r2SCAN+rVV10 run on Cs3K(TeO3)2 [P-1] finished: conduction-band effective mass = 3.23 m_e
r2SCAN, without spin-orbit coupling, over all directions run on magnesium zinc oxide Mg₂ZnO₃ [No. 71] finished: conduction-band effective mass = 0.33 m_e
r²SCAN run on MgBe7Si8N16 [P1] finished: conduction-band effective mass = 0.53 m_e
r2SCAN, without spin-orbit coupling, over all directions run on LiMgZnAlS₄ [No. 7] finished: conduction-band effective mass = 0.30 m_e
r2SCAN, without spin-orbit coupling, over all directions run on calcium lead cadmium sulfide Ca₃PbCdS₅ [No. 8] finished: conduction-band effective mass = 1.59 m_e
r2SCAN, over all directions run on Tl₄Sr₈AlNb₁₀ReO₄₀ [No. 83] finished: conduction-band effective mass = 1.40 m_e
r2SCAN+rVV10 run on Ba₂Sr₄Cd₃Mo₃O₁₈ [No. 147] finished: conduction-band effective mass = 3.58 m_e
r2SCAN+rVV10 run on silver indium fluoride Ag₃InF₆ [No. 132] finished: conduction-band effective mass = 0.45 m_e
r2SCAN, without spin-orbit coupling, over all directions run on 15R-SiC [No. 160] finished: conduction-band effective mass = 0.50 m_e [lab value: electron mass 1 m_e (15R)]
HSE06 with spin-orbit coupling where it matters, over all directions run on Zn₂SiO₄-III finished: conduction-band effective mass = 0.40 m_e
r2SCAN, without spin-orbit coupling, over all directions run on Cs3AuI2 [P-3m1] finished: conduction-band effective mass = 0.55 m_e
r2SCAN, without spin-orbit coupling, over all directions run on SrPbHfGeO₆ [No. 216] finished: conduction-band effective mass = 0.39 m_e